Computed values

| Crystal | Space group | Case | Method | Remark | Result |
|---|---|---|---|---|---|
| alpha-Al2O3 | R-3c, no. 167 | Mo_Al, total magnetic moment 3 μB for q = 0 and 2 μB for q = -1 | HSE | - | (0/−1) CTL above the VBM 6.67 eV; (0/−1) CTL below the CBM 1.45 eV |
| orthorhombic Sb2Se3 | Pnma | Ag on Sb's site, on the 4c site with 6 Se neighbours at a mean 2.95 Å | r2SCAN+rVV10 with HSE06 band edges | a lower state may be missing; less sure for a partly filled d or f shell; a charge may not be stable | (0/−1) CTL above the VBM 0.23 eV; (0/−1) CTL below the CBM 1.18 eV; (−1/−2) CTL above the VBM 0.47 eV; (−1/−2) CTL below the CBM 0.94 eV |
| Zn3MgSe4 | P-43m, no. 215 | Au_Zn, chemically ordered alloy | DD-RSH-CAM | spin-orbit coupling matters here, and is left out; less sure for a partly filled d or f shell; a lower state may be missing; this method missed its lab check | (+1/0) CTL above the VBM 0.42 eV; (+1/0) CTL below the CBM 2.95 eV; (0/−1) CTL above the VBM 1.14 eV; (0/−1) CTL below the CBM 2.23 eV |
| substitutional Al on the Ge site in a freestanding puckered GeS monolayer | - | - | rev-vdW-DF2 | such values missed their lab check | (0/−1) CTL above the VBM 1.31 eV; (0/−1) CTL below the CBM 0.35 eV; ε(0/-1) − E_vac -3.85 eV |
| SnZn2O4 | P4_122, no. 91 | Mo_i | r2SCAN with HSE06 band edges | a lower state may be missing; the guest may have taken a host atom's site; less sure for a partly filled d or f shell; an unsure finite-size correction; a charge may not be stable; the host's gap may be too narrow | (+5/+4) CTL above the VBM 1.15 eV; (+5/+4) CTL below the CBM 2.12 eV |
| an extra Ir atom in amorphous SiOCN with 11% H | - | mean over cells' lowest sites | r²SCAN | not checked against measurements; the glass is a bond-switching model; inside a band | (+2/+1) CTL above the VBM -0.28 eV |
| α-quartz SiO2 | P3221 | N on O's site next to S on O's site, in its lowest form at each charge | HSE | its two charges lie on unlike sites or axes; not checked against measurements | (+1/0) CTL above the VBM 2.96 eV; pressure coefficient of the (+1/0) charge transition level with respect to the valence band edge 205 meV/GPa; d[E_C − ε(+1/0)]/dP -100 meV/GPa |
| titanium atom replacing tungsten in a free-standing 2H-WTe2 monolayer | - | - | rev-vdW-DF2 | such values missed their lab check | (+1/0) CTL above the VBM -0.22 eV; (+1/0) CTL below the CBM 1.32 eV; ε(+1/0) − E_vac -5.12 eV; (0/−1) CTL above the VBM 0.42 eV; (0/−1) CTL below the CBM 0.68 eV; ε(0/-1) − E_vac -4.48 eV |
| 4H-SiC | P63mc | N on C's site next to a vacancy of Si, on the hexagonal site of C and the quasi-cubic site of Si, net spin 2 μB at charge -1 and 1 μB at charge -2 | HISS | this method missed its lab check | (−1/−2) CTL above the VBM 2.64 eV; (−1/−2) CTL below the CBM 1.04 eV |
| AlN | - | Y_Al-V_N pair, lowest-energy configuration for each charge state | r²SCAN | not checked against measurements | (+1/0) CTL above the VBM 3.15 eV; pressure coefficient of the (+1/0) charge transition level with respect to the valence band edge 3 meV/GPa; d[E_C − ε(+1/0)]/dP 39 meV/GPa |
| monoclinic ZrO2 | - | As_O, O sublattice position coordinated by 3 Zr atoms, mean separation 2.09 Å, total spin magnetization 1 μB (charge state 0), 0 μB (charge state -1) | r²SCAN | it has rearranged away from the named sites; one charge is never the lowest (negative U); this method missed its lab check | (0/−1) CTL above the VBM 2.64 eV; (0/−1) CTL below the CBM 1.51 eV |
| β-Ga2O3 | - | Be_Ga-Zn_Ga pair, lowest-energy configuration for each charge state | r²SCAN | the pair may not be bound; its two charges lie on unlike sites or axes; not checked against measurements | (−1/−2) CTL above the VBM 1.00 eV; pressure coefficient of the (-1/-2) charge transition level with respect to the valence band edge 9 meV/GPa; d[E_C − ε(-1/-2)]/dP 36 meV/GPa |
| monoclinic HfO2 | P21/c | Al on Hf's site next to interstitial Cu, in its lowest form at each charge | r²SCAN | not checked against measurements | (+2/+1) CTL above the VBM 0.60 eV; pressure coefficient of the (+2/+1) charge transition level with respect to the valence band edge -3 meV/GPa; d[E_C − ε(+2/+1)]/dP 8 meV/GPa |
| wurtzite ZnO | P63mc | N on O's site next to interstitial H, net spin 1 μB at charge +1 and 0 μB at charge 0, in a metastable form at charge +1 | HISS | this method missed its lab check | (+1/0) CTL above the VBM 0.83 eV; (+1/0) CTL below the CBM 2.63 eV |
| hexagonal La2O3 | P-3m1, no. 164 | Ir_La | DD-RSH-CAM | spin-orbit coupling matters here, and is left out; less sure for a partly filled d or f shell; r2SCAN misplaces the host's 4f levels; a charge may not be stable; the host's gap may be too wide | (+2/+1) CTL above the VBM 2.32 eV; (+2/+1) CTL below the CBM 3.91 eV; (+1/0) CTL above the VBM 2.53 eV; (+1/0) CTL below the CBM 3.71 eV |
| cuprite Cu2O | - | Cl_O-V_Cu pair, lowest-energy configuration for each charge state | DD-r2SCAN | not checked against measurements | (0/−1) CTL above the VBM 1.63 eV; pressure coefficient of the (0/-1) charge transition level with respect to the valence band edge -50 meV/GPa; d[E_C − ε(0/-1)]/dP 71 meV/GPa |